Simulation summary

Task: estimate the DFT-r2SCAN result for gamma-MoC [P6̄m2] (+2% (101̄0) biaxial strain).
Answer: density of states within about 0.2 eV of the Fermi level 0.203 states/eV per atom, mean Fermi velocity 5.550 10⁵ m/s, energy relative to the unstrained cell 20.02 meV/atom and mean in-plane stress, positive in tension 15.07 GPa

Q: What does WC give for NbRuCo₂ [P4/mmm] (+4.5% [001]/[110] shear strain)?
A: The density of states within about 0.2 eV of the Fermi level is 1.051 states/eV per atom and the mean Fermi velocity is 3.267 10⁵ m/s.

Task: estimate the SCAN+rVV10 result for BaSrCu₂Ga₂ [P3̄m1].
Answer: density of states within about 0.2 eV of the Fermi level 0.869 states/eV per atom

Task: estimate the BEEF-vdW result for Cu₃AsS₄ [I4̄2m] (under uniaxial strain of +3% in the [100] direction, other dimensions fixed).
Answer: density of states within about 0.2 eV of the Fermi level 0.148 states/eV per atom

Task: estimate the r2SCAN+rVV10 result for Ca₂PdN₂ [I4/mmm].
Answer: density of states within about 0.2 eV of the Fermi level 0.866 states/eV per atom

Q: What does optPBE-vdW give for TiWNiAl [F4̄3m]?
A: The density of states within about 0.2 eV of the Fermi level is 1.312 states/eV per atom, the mean Fermi velocity is 2.086 10⁵ m/s, the shear modulus (Hill average) is 41.78 GPa, the Young's modulus (Hill average) is 115.4 GPa, the elastic constant C11 is 201.3 GPa and the elastic constant C12 is 142.8 GPa.

Task: estimate the DFT (LDA) result for BaMg3La2 [P4/mmm] (-4.5% uniaxial strain along [110]).
Answer: density of states within about 0.2 eV of the Fermi level 0.906 states/eV per atom, energy relative to the unstrained cell 9.670 meV/atom and uniaxial stress, positive in tension -2.057 GPa

Task: estimate the DFT (LDA) result for Mg₂HgN₂ [I4/mmm].
Answer: density of states within about 0.2 eV of the Fermi level 0.221 states/eV per atom

Task: estimate the DFT (LDA) result for TiNiCuAl [F4̄3m] (+1% (001) biaxial strain).
Answer: density of states within about 0.2 eV of the Fermi level 0.523 states/eV per atom and mean Fermi velocity 3.104 10⁵ m/s

Task: estimate the WC result for Nb₃MoRu₂ [Cmmm].
Answer: density of states within about 0.2 eV of the Fermi level 0.780 states/eV per atom

Task: estimate the DFT-r2SCAN result for Hf2V3Pt [R-3m] (+0.75% uniaxial strain along [0001]).
Answer: density of states within about 0.2 eV of the Fermi level 0.765 states/eV per atom, energy relative to the unstrained cell 0.576 meV/atom and uniaxial stress, positive in tension 1.748 GPa

Q: What does rVV10 give for antiperovskite Fe₃PdN?
A: The density of states within about 0.2 eV of the Fermi level is 0.882 states/eV per atom, the spin polarisation near the Fermi level is -63.98 % and the largest spin moment on one atom is 2.593 μB.

Q: What does DFT-HSE06 give for Mg₃Pt₃Ge [R3̄m] (lattice fixed to that of Mg₃Rh₃Ge)?
A: The density of states within about 0.2 eV of the Fermi level is 0.287 states/eV per atom.

Q: What does DFT-r2SCAN give for B19 TiPt [Pmma]?
A: The density of states within about 0.2 eV of the Fermi level is 0.864 states/eV per atom and the mean Fermi velocity is 3.682 10⁵ m/s.

Task: estimate the OFR2 result for ScCuPtSn [F-43m].
Answer: density of states within about 0.2 eV of the Fermi level 0.356 states/eV per atom and mean Fermi velocity 5.306 10⁵ m/s

Q: What does DFT-HSE06 give for In₅N₃P₂ [R3m]?
A: The density of states within about 0.2 eV of the Fermi level is 0.056 states/eV per atom.